According to r2SCAN, tetragonal Ag₂Au₂La (100) (space group I4/mmm) (10.0-Å-thick slab) has a surface energy of 1.08 J/m^2.

According to BEEF-vdW, orthorhombic Al₅CuPtSr (010) (space group Imm2) (14.6-Å-thick slab) has a density of electronic states g(E) within roughly 0.2 eV on either side of the Fermi level of 0.326 states/eV per atom.

According to PBEsol, the (11-20) surface of LaFeO3 (space group R-3c) (5.4 Å film) has a density of electronic states g(E) within roughly 0.2 eV on either side of the Fermi level of 0.528 states/eV per atom and a max. atomic spin moment m_s of 2.801 μB.

According to SevenNet-0 (machine-learned potential), Te_S in CuAu-ordered AlCuS₂ (1 out of 32) has a substitution energy of 1.45 eV.

At the PBEsol level, Y_La× in tetragonal Pt₂YLa₂ (space group P4/mbm) (30-atom supercell) shows a density of electronic states g(E) within roughly 0.4 eV on either side of the Fermi level of 0.948 states/eV per atom.

At the LDA level, tetragonal AlGaSrSe₄ (100) (space group P4/nbm) (11.5-Å-thick slab) (remark: doubtful: it includes the strain energy of another functional's geometry) shows a surface energy of 0.36 J/m^2.

At the HSE06 level, the (010) surface of V3Al (space group Cmmm) (4.2 Å film) (remark: doubtful: it includes the strain energy of another functional's geometry) shows a surface energy of 2.09 J/m^2.

At the r2SCAN+SOC level, tetragonal InRu₄Sc₅ (101) (space group P4/mmm) (9.4-Å-thick slab) shows a density of electronic states g(E) within roughly 0.2 eV on either side of the Fermi level of 0.772 states/eV per atom.

At the r2SCAN+SOC level, the (11-20) surface of Hf2S (space group P-3m1) (8.5 Å film) (remark: doubtful: it includes the strain energy of another functional's geometry) shows a surface energy of 1.89 J/m^2.

According to r2SCAN, orthorhombic Pd₂LuSi (100) (space group Pnma) (7.1-Å-thick slab) has a work function of 4.58 eV.

At the r2SCAN level, tetragonal NiNb₄P (101) (space group P4/mcc) (5.8-Å-thick slab) shows a mean NN distance of 2.498 angstrom, an extent of the slab's atomic coordinates along the surface normal of 4.445 angstrom and a minimum atomic pair distance r_min of 2.391 angstrom.

At the PET-OMat-S+D3(BJ) (machine-learned potential) level, orthorhombic ZrGeSSe₃ (space group Cmc2₁) shows an atomic volume of 23.1 Å3/atom.

At the HSE06 level, the (100) surface of Tl2ZnSiTe4 (space group I-42m) (16.7 Å film) shows a calculated E_gap of 1.17 eV.

At the HSE06 level, MgLu2Ge2 (space group P4/mbm) shows a density of electronic states g(E) within roughly 0.4 eV on either side of the Fermi level of 0.207 states/eV per atom.

At the HSE06+D3(BJ) level, a two-dimensional structure of orthorhombic NbTe₃ (space group Cmcm) (layer count 1) (remark: doubtful) shows a work function of 4.99 eV.

At the optB88-vdW level, Sb_Sn (site 2 of 3) in orthorhombic Sn₄Cu₃PdLa₂ (space group C222) (1 out of 12) (remark: doubtful: it includes the strain energy of another functional's geometry) shows a substitution energy of -0.12 eV.

According to r2SCAN+SOC, Pd substituting for Au (10-fold site) in Au2Cu2Sn (space group I4mm) (1 in 10) has a substitution energy of -0.32 eV.

At the WC level, tetragonal AlFeLa₂O₆ (100) (space group I4/m) (10.8-Å-thick slab) (remark: not the ground state) shows a max. atomic spin moment m_s of 3.999 μB.

At the r2SCAN level, Br_Se in orthorhombic Sc₂S₂Se (space group Immm) (1 out of 7) (remark: doubtful) shows a substitution energy of 0.14 eV.

According to r2SCAN, As_Ge (6-fold site) in rhombohedral Al₆Ge₅ (space group R-3c) (1 out of 30) has an a-axis lattice constant of 11.46 angstrom, a lattice constant c of 11.68 angstrom, an average bond length at the dopant site (6 nearest neighbors) of 2.655 angstrom and a volume change per atom of 0.033 %.

At the r2SCAN level, tetragonal CoIr₃ (100) (space group I4/mmm) (5.6-Å-thick slab) shows a work function of 5.31 eV.

According to PBEsol, Al substituting for Zn (site 2 of 2) in La4Zn3Si5 (space group P-6m2) (1 in 9) (remark: doubtful) has a substitution energy of -0.13 eV.

According to r2SCAN, monoclinic GaAgSe₂O₈ (space group C2/m) has an a-axis lattice constant of 8.142 angstrom, a lattice constant b of 5.402 angstrom and a lattice constant c of 7.268 angstrom.

According to AM05, monoclinic CsIBr (space group Cm) has a mixing energy relative to CsBr₂ and CsI₂ in the C2/m structure of -4.874 meV/atom.

According to r2SCAN, a neutral Ga-on-P antisite in GaAl3PAs3 (space group Amm2) (64-atom cell) has a mean outward displacement of first-shell atoms from the defect site of 0.109 angstrom and a maximum host-atom displacement of 0.150 angstrom.

According to BLYP, tetragonal InHg₂AgTe₄ (space group I-42m) has a calculated energy gap between occupied and unoccupied states of 0.000 eV.

According to PBEsol, Cl substituting for N in HfN (space group P63/mmc) (1 in 16) has a density of electronic states g(E) within roughly 0.4 eV on either side of the Fermi level of 0.256 states/eV per atom.

According to HSE06, orthorhombic In₂Pd (010) (space group Fddd) (12.3-Å-thick slab) has a calculated E_gap of 0.00 eV.

At the r2SCAN+SOC level, monoclinic Ba₄PoI₄ (110) (space group C2/m) (9.2-Å-thick slab) (remark: doubtful: it includes the strain energy of another functional's geometry) shows a surface energy of 0.40 J/m^2.

According to sX-LDA, tetragonal CuMgP (001) (space group P4/nmm) (12.2-Å-thick slab) has a calculated E_gap of 0.48 eV.

According to r2SCAN, monoclinic Zn₆CdSe₃Te₄ (space group Cm) has a calculated largest gap near E_F of 0.583 eV and a calculated energy gap between occupied and unoccupied states of 0.583 eV.

According to LDA, the (11-20) surface of Mg2LaAs2 (space group P-3m1) (10.9 Å film) (remark: doubtful: it includes the strain energy of another functional's geometry) has a surface energy of 1.01 J/m^2.